- YZn2Ga2 in I4/mmm, (100) surface, 10.1 Å film: r2SCAN electron work function 4.2 eV
- BaAg2Al in P63/mmc, (10-10) surface, 4.0 Å film: PBEsol electron work function 3.5 eV
- Ti3VCN3 in R3m, (11-20) surface, 7.4 Å film: PBEsol electron work function 3.4 eV
- Mg3Ir2RhIn3 in P-62m, (10-10) surface, 19.9 Å film: LDA electron work function 4.3 eV
- YNbSi in I4/mmm, (100) surface, 7.9 Å film: r2SCAN electron work function 3.5 eV
- FePdP in P4/nmm, (100) surface, 7.2 Å film: MGGAC electron work function 5.1 eV
- CeO (cerium monoxide) in Fm-3m, (001) surface, 9.8 Å film: HSE03 electron work function 2.1 eV
- Pt5Ag in Cmmm, (010) surface, 11.8 Å film: PBEsol electron work function 5.8 eV
- BaMg, (101) film, about 12 Å thick, with Ca for the outermost Ba: r2SCAN electron work function 3.0 eV
- HfZr2NbS8 in C2/m, 2D form, 2 layers: rev-vdW-DF2 electron work function 5.7 eV
- Cs2TaBr6 in Fm-3m, (110) surface, 7.5 Å film: HSE06 electron work function 3.8 eV
- MgHfAs2 in R-3m, (11-20) surface, 5.7 Å film: LDA electron work function 4.6 eV
- AuCuZn2 in Pmmn, (100) surface, 4.4 Å film: r2SCAN+D3(BJ)-ATM electron work function 4.6 eV
- PtAu2 in P-3m1, (11-20) surface, 4.3 Å film: r2SCAN electron work function 5.1 eV
- MgPdGa, (10-10) film, about 8 Å thick (on the ordered crystal's own axes), with Y for the outermost Ga: HISS electron work function 3.6 eV
- LaScAl2 in P4/mmm, (110) surface, 12.5 Å film: BLYP electron work function 2.9 eV